First-principles data

formula; space group; functional; result
LaRuB2; Cmcm; DFT (r2SCAN); "nearest-neighbour spacing d(B–B) 1.77 Å; nearest-neighbour Ru–B distance 2.17 Å; nearest-neighbour La–B distance 2.85 Å"
Ag₂TeO₅; Cc; DFT (r2SCAN); "Pugh ratio (K/G) 2.63; vl 4.58 km/s; transverse sound velocity 2.30 km/s; average sound velocity 2.58 km/s; Debye temperature TD 322 K; lower limit of lattice thermal conductivity 0.90 W/(m·K)"
MnGa₂Cl₈; C2/m; r2SCAN+U+rVV10; "hole effective mass mh* at 17° to the [101̄] axis 7.4 m₀; b-axis hole effective mass 22 m₀"
RbCuUS₄; P1̄; r2SCAN shifted to the HSE06 gap; "refractive index at 589 nm in a direction 32° from the b axis 2.71; n(589 nm) at 15° from c 3.46; n(589 nm) at 9° from the a axis 3.63"
GdPt3; Pm-3m; DFT (r2SCAN); "C_abs/V of a small sphere in water (400–700 nm) 8.3 μm²/μm³; C_abs/V of a small sphere in water (700–1350 nm) 5.8 μm²/μm³"
K₆OTe₂; P3̄m1; r2SCAN+rVV10; "3p orbital population per K atom (occupied states) 6.0; barycentre of the filled part of the K 3p band referenced to the valence band edge Ev -13.72 eV; 2p orbital population per O atom (occupied states) 5.4; barycentre of the filled part of the O 2p band referenced to the valence band edge Ev -0.18 eV; 5s orbital population per Te atom (occupied states) 1.8; barycentre of the filled part of the Te 5s band referenced to the valence band edge Ev -9.25 eV"
Li₄NCl; R3̄m; DFT (r2SCAN); "Pugh ratio (K/G) 1.30; vl 7.12 km/s; transverse sound velocity 4.39 km/s; average sound velocity 4.84 km/s; Debye temperature TD 622 K; lower limit of lattice thermal conductivity 1.6 W/(m·K)"
Ba₂UNpO₆; C2/m; r2SCAN+U; "E_above_hull 0.0 meV/atom; volumetric mass density 8.15 g/cm³"